Computed values

Mg<sub>3</sub>Ga intermetallic in P-6m2, neutral V<sub>Ga</sub>, in the magnesium-rich limit, using a cell of 48 atoms | r2SCAN meta-GGA (remark: doubtful) | formation energy 0.13 eV
rubidium nickel sulfide Rb<sub>2</sub>Ni<sub>3</sub>S<sub>4</sub> in Fmmm, neutral V<sub>S</sub>, 36-site supercell, all Δμ = 0 relative to the elemental phases | HSE06 hybrid DFT | formation energy 2.93 eV
ScZnIn intermetallic in P6<sub>3</sub>mc, neutral Zn<sub>i</sub>, 36-site supercell, all Δμ = 0 relative to the elemental phases | DFT (PBEsol) | formation energy 1.02 eV
Hf<sub>2</sub>GeSiO<sub>8</sub> in Cmmm, neutral V<sub>O</sub> (next to 1 Ge, 1 Hf and 1 Si), 24-site supercell, all Δμ = 0 relative to the elemental phases | r²SCAN+D3(BJ)-ATM | formation energy 4.13 eV
ordered Sn<sub>0.375</sub>Ge<sub>0.625</sub> in Pmm2, neutral V<sub>Ge</sub> (site 3 of 3), in the tin-rich limit, using a cell of 32 atoms | DFT (PBEsol) | formation energy 1.10 eV
Sc2Pd2Ga in Immm, neutral Ga interstitial, 30-atom cell, from the pure elements | r2SCAN meta-GGA | formation energy -0.08 eV
zirconium platinum germanide Zr<sub>6</sub>PtGe<sub>2</sub> in P31m, neutral V<sub>Zr</sub> (4-fold site), 27-site supercell, all Δμ = 0 relative to the elemental phases | PET-OMat-S (machine-learned potential) | formation energy 2.09 eV
SrPdNiZn in R3m, neutral Zn-on-Pd antisite, 32-atom cell, from the pure elements | DFT (PBEsol) | formation energy 0.50 eV